DFT results

Q: What does r²SCAN+rVV10 give for FrPd2Sb (Pmmn)?
A: The average net Bader charge per Fr atom is 0.72 e, the average net Bader charge per Pd atom is -0.41 e and the average net Bader charge per Sb atom is 0.10 e.

Task: estimate the r2SCAN result for ZnCr4GeN2 (No. 187).
Answer: average net Bader charge per Cr atom 1.07 e, average net Bader charge per Zn atom -0.40 e, average net Bader charge per Ge atom -0.68 e and average net Bader charge per N atom -1.59 e

Q: What does r2SCAN give for FrAgN2O6 (No. 12)?
A: The average net Bader charge per Fr atom is 0.95 e, the average net Bader charge per Ag atom is 0.74 e, the average net Bader charge per N atom is 0.89 e and the average net Bader charge per O atom is -0.58 e.

Task: estimate the r2SCAN result for PdSi (No. 129).
Answer: average net Bader charge per Pd atom -0.61 e and average net Bader charge per Si atom 0.61 e

Task: estimate the r²SCAN+U result for FeAg7F12 (No. 148).
Answer: average net Bader charge per Ag atom 0.94 e, average net Bader charge per Fe atom 2.13 e and average net Bader charge per F atom -0.72 e

Task: estimate the r2SCAN result for Rh4Lu5Ge10 (No. 127).
Answer: average net Bader charge per Lu atom 1.68 e, average net Bader charge per Rh atom -1.05 e and average net Bader charge per Ge atom -0.42 e

Task: estimate the r²SCAN+U result for FeNaFr2F6 (No. 225).
Answer: average net Bader charge per Fr atom 0.94 e, average net Bader charge per Na atom 0.92 e, average net Bader charge per Fe atom 2.12 e and average net Bader charge per F atom -0.82 e

Q: What does r²SCAN+rVV10 give for SnBa2Se2S2 (No. 11)?
A: The average net Bader charge per Ba atom is 1.50 e, the average net Bader charge per Sn atom is 1.37 e, the average net Bader charge per Se atom is -1.05 e and the average net Bader charge per S atom is -1.14 e.

Task: estimate the r2SCAN result for CuNi2La6 (No. 71).
Answer: average net Bader charge per La atom 0.75 e, average net Bader charge per Ni atom -1.44 e and average net Bader charge per Cu atom -1.59 e

Task: estimate the r²SCAN+rVV10 result for BiCdSb (No. 5).
Answer: average net Bader charge per Cd atom 0.17 e, average net Bader charge per Bi atom 0.01 e and average net Bader charge per Sb atom -0.18 e

Q: What does r²SCAN+rVV10 give for Bi2In2Ba (No. 194)?
A: The average net Bader charge per Ba atom is 1.27 e, the average net Bader charge per In atom is 0.32 e and the average net Bader charge per Bi atom is -0.95 e.

Task: estimate the r2SCAN result for Be2Rb4Cs2O5 (No. 12).
Answer: average net Bader charge per Cs atom 0.78 e, average net Bader charge per Rb atom 0.79 e, average net Bader charge per Be atom 1.73 e and average net Bader charge per O atom -1.64 e

Q: What does r2SCAN give for Al10Ru2Sr (No. 63)?
A: The average net Bader charge per Sr atom is 1.23 e, the average net Bader charge per Ru atom is -4.80 e and the average net Bader charge per Al atom is 0.84 e.

Q: What does r2SCAN give for Zn5Ca4Ba (No. 123)?
A: The average net Bader charge per Ba atom is 0.99 e, the average net Bader charge per Ca atom is 1.29 e and the average net Bader charge per Zn atom is -1.23 e.

Q: What does r²SCAN+U+rVV10 give for BiMnCl6 (C2)?
A: The average net Bader charge per Bi atom is 1.76 e, the average net Bader charge per Mn atom is 1.61 e and the average net Bader charge per Cl atom is -0.56 e.

Task: estimate the r2SCAN result for Pt8Si (No. 139).
Answer: average net Bader charge per Pt atom -0.14 e and average net Bader charge per Si atom 1.11 e

Task: estimate the r2SCAN result for K4GeO4 (P21/c).
Answer: average net Bader charge per K atom 0.83 e, average net Bader charge per Ge atom 2.33 e and average net Bader charge per O atom -1.41 e

Task: estimate the r²SCAN+U result for MnCuBi2O6 (No. 12).
Answer: average net Bader charge per Bi atom 1.96 e, average net Bader charge per Cu atom 1.18 e, average net Bader charge per Mn atom 1.99 e and average net Bader charge per O atom -1.18 e

Q: What does r²SCAN+rVV10 give for CoK4P2S8 (No. 2)?
A: The average net Bader charge per K atom is 0.83 e, the average net Bader charge per Co atom is 0.72 e, the average net Bader charge per P atom is 1.58 e and the average net Bader charge per S atom is -0.90 e.

Q: What does r²SCAN+rVV10 give for La2WTe6O18 (P3c1)?
A: The average net Bader charge per La atom is 2.30 e, the average net Bader charge per W atom is 2.97 e, the average net Bader charge per Te atom is 2.43 e and the average net Bader charge per O atom is -1.23 e.

Task: estimate the r²SCAN+rVV10 result for GaSrBa (No. 107).
Answer: average net Bader charge per Ba atom 0.82 e, average net Bader charge per Sr atom 1.01 e and average net Bader charge per Ga atom -1.83 e

Task: estimate the r2SCAN result for Sr3VO6 (Cmc21).
Answer: average net Bader charge per Sr atom 1.62 e, average net Bader charge per V atom 2.22 e and average net Bader charge per O atom -1.18 e

Task: estimate the r2SCAN result for Au2PtSc (No. 119).
Answer: average net Bader charge per Sc atom 1.71 e, average net Bader charge per Pt atom -0.69 e and average net Bader charge per Au atom -0.51 e

Q: What does r2SCAN give for IrCo (No. 123)?
A: The average net Bader charge per Co atom is 0.47 e and the average net Bader charge per Ir atom is -0.47 e.

Q: What does r2SCAN give for RuTiSr2O6 (No. 123)?
A: The average net Bader charge per Sr atom is 1.64 e, the average net Bader charge per Ti atom is 2.32 e, the average net Bader charge per Ru atom is 1.88 e and the average net Bader charge per O atom is -1.25 e.

Q: What does r2SCAN give for Zr4C2Sb (No. 63)?
A: The average net Bader charge per Zr atom is 1.51 e, the average net Bader charge per C atom is -2.19 e and the average net Bader charge per Sb atom is -1.64 e.

Q: What does r²SCAN+U give for Fe4LaSr3O12 (No. 229)?
A: The average net Bader charge per Sr atom is 1.64 e, the average net Bader charge per La atom is 2.18 e, the average net Bader charge per Fe atom is 1.96 e and the average net Bader charge per O atom is -1.25 e.

Q: What does r2SCAN give for K2(ClF4)(HF2) (P-1)?
A: The average net Bader charge per K atom is 0.91 e, the average net Bader charge per H atom is 0.73 e, the average net Bader charge per Cl atom is 1.19 e and the average net Bader charge per F atom is -0.62 e.

Q: What does r2SCAN give for Ti3IrO (Cmcm)?
A: The average net Bader charge per Ti atom is 1.31 e, the average net Bader charge per Ir atom is -2.43 e and the average net Bader charge per O atom is -1.50 e.

Q: What does r2SCAN give for ReLi2NaRb2O6 (No. 12)?
A: The average net Bader charge per Rb atom is 0.85 e, the average net Bader charge per Na atom is 0.89 e, the average net Bader charge per Li atom is 0.89 e, the average net Bader charge per Re atom is 3.08 e and the average net Bader charge per O atom is -1.24 e.

Task: estimate the r²SCAN+rVV10 result for Bi5TiY3 (No. 193).
Answer: average net Bader charge per Y atom 1.61 e, average net Bader charge per Ti atom 1.15 e and average net Bader charge per Bi atom -1.20 e

Q: What does r2SCAN give for Y3ZnSi2 (Pnma)?
A: The average net Bader charge per Y atom is 1.54 e, the average net Bader charge per Zn atom is -0.85 e and the average net Bader charge per Si atom is -1.88 e.